| formula | space group | system | experimental value | method | result |
|---|---|---|---|---|---|
| ordered In0.5Al0.5P | P-4m2, No. 115 | - | In0.5Al0.5P (alloy, F-43m): electron mobility = 400 cm²/(V s) (1e+17 carriers per cm³, 300 K, n-type, Se-doped) | PBEsol on HSE06 bands with spin–orbit coupling | electron mobility at 300 K (mean over directions) 306.7 cm²/(V s); electron mobility at 300 K (in the basal plane) 245.2 cm²/(V s); electron mobility at 300 K (along c) 429.7 cm²/(V s); electron mobility at 300 K (in the strained plane, on average) 337.4 cm²/(V s); electron mobility at 300 K (normal to the strained plane) 245.2 cm²/(V s); hole mobility at 300 K (mean over directions) 183.4 cm²/(V s) |
| ordered CdS0.5Te0.5 | P-4m2, No. 115 | +1.5% biaxial strain in the (001) plane | - | PBEsol on HSE06 bands with spin–orbit coupling | electron mobility at 300 K (mean over directions) 662.9 cm²/(V s); electron mobility at 300 K (in the strained plane, on average) 658.5 cm²/(V s); electron mobility at 300 K (normal to the strained plane) 671.7 cm²/(V s); hole mobility at 300 K (mean over directions) 89.23 cm²/(V s); hole mobility at 300 K (in the strained plane, on average) 109.7 cm²/(V s); hole mobility at 300 K (normal to the strained plane) 48.34 cm²/(V s) |
| AlBAs2 | P-4m2, No. 115 | - | - | PBEsol on HSE06 bands with spin–orbit coupling | electron mobility at 300 K (mean over directions) 196.2 cm²/(V s); electron mobility at 300 K (in the basal plane) 168.1 cm²/(V s); electron mobility at 300 K (along c) 252.4 cm²/(V s); electron mobility at 300 K (along the stress) 168.1 cm²/(V s); electron mobility at 300 K (across the stress, on average) 210.2 cm²/(V s); hole mobility at 300 K (mean over directions) 835.7 cm²/(V s) |
| rock-salt CaSe | Fm-3m | +0.75% uniaxial strain along [001] | - | PBEsol on HSE06 bands with spin–orbit coupling | electron mobility at 300 K (mean over directions) 72.78 cm²/(V s); electron mobility at 300 K (along the stress) 73.77 cm²/(V s); electron mobility at 300 K (across the stress, on average) 72.28 cm²/(V s); hole mobility at 300 K (mean over directions) 42.78 cm²/(V s); hole mobility at 300 K (along the stress) 41.06 cm²/(V s); hole mobility at 300 K (across the stress, on average) 43.65 cm²/(V s) |